Computed values

1. hexagonal NaSnN (#186): DD-r²SCANH with spin-orbit coupling minimum direct energy gap less the fundamental gap with the dielectric-dependent hybrid DD-r²SCANH 0.44 eV
2. orthorhombic Nd2B3C2 (#65): r²SCAN heat of formation -0.5 eV/atom
3. triclinic LiMoOCl2F3 (#2): r²SCAN+rVV10 calculated band gap 1.9 eV
4. orthorhombic Lu2Ge2O7 (#43): r²SCANh calculated min. direct gap 5.27 eV, density ρ 6.88 g/cm³, signed distance to the hull of all other phases (positive above) 59 meV per atom
5. tetragonal Sc2ZrNb2Sn2H8 (001) (#123): r²SCAN E_vac − EF 4.9 eV
6. cubic BaHg (#221): r²SCAN+rVV10 transparency bandwidth above the lowest plasmon energy 0.00 eV, width of the hyperbolic energy window 0.00 eV, metric chroma (C*) 6, perceptual lightness L* 83, a* (CIE 1976 L*a*b*) 0.00, b* value -6
7. orthorhombic Fe3Te (#59), double counting: fixed, bands: r2scan, kelvin: 600, wavelength: 5000: r²SCAN+DMFT at 600 K with no U on the anions and a fixed double counting, paramagnetic, from the conductivity under 0.5 eV plasma energy from the DMFT conductivity integrated up to 0.5 eV 3.53 eV
8. orthorhombic Rb2Li2Mg3H3F7 (#71): r²SCAN+rVV10 heat of formation -2.6 eV/atom